- wurtzite AlN [P6<sub>3</sub>mc, no. 186], Sn<sub>Al</sub>, charge 0, spin 1/2, about Cs symmetry, nucleus: N with 4 Al at 1.89 to 1.90 Å, 3.49 Å from the atom with the most spin: r2SCAN on HSE06 geometries (remark: this charge is never the stable one; in a test radical the isotropic part was over 25% off the all-electron value) isotropic part of the nitrogen-14 hyperfine tensor 7.75 MHz, ¹⁴N anisotropic hyperfine constant b (A∥ = a + 2b) 0.57 MHz
- h-BN [P6<sub>3</sub>/mmc, no. 194], V<sub>B</sub>-N<sub>B</sub> complex, at the measured lattice, charge 0, spin 1/2, about Cs symmetry, nucleus: N with 2 B at 1.38 to 1.40 Å, 2.47 Å from the atom with the most spin: PBEsol on HSE06 geometries isotropic part of the nitrogen-14 hyperfine tensor 91.8 MHz, ¹⁴N anisotropic hyperfine constant b (A∥ = a + 2b) 18.6 MHz, ¹⁴N nuclear quadrupole coupling constant 0.94 MHz, net spin within the atom's Voronoi cell 0.392 electrons
- wurtzite GaN [P6<sub>3</sub>mc, no. 186], Mo<sub>Ga</sub>, charge +1, spin 1, about C3v symmetry, nucleus: N with 3 Ga at 1.98 Å and 1 Mo at 2.02 Å, 2.02 Å from the atom with the most spin: HSE isotropic part of the nitrogen-14 hyperfine tensor -2.56 MHz, ¹⁴N anisotropic hyperfine constant b (A∥ = a + 2b) -1.06 MHz, ¹⁴N nuclear quadrupole coupling constant -0.21 MHz, EFG asymmetry parameter η 0.00, net spin within the atom's Voronoi cell 0.072 electrons, l = 0 projected spin population in the atom's PAW sphere -0.001 electrons
- sinoite (Si<sub>2</sub>N<sub>2</sub>O), N<sub>O</sub>-N<sub>O</sub> complex, charge -1, spin 1/2, about Cs symmetry, nucleus: N with 2 Si at 1.70 Å, part of the defect and with the most spin: r2SCAN on HSE06 geometries (remark: this charge is never the stable one; in a test radical the isotropic part was over 25% off the all-electron value) isotropic part of the nitrogen-14 hyperfine tensor 47.2 MHz, ¹⁴N anisotropic hyperfine constant b (A∥ = a + 2b) 36.5 MHz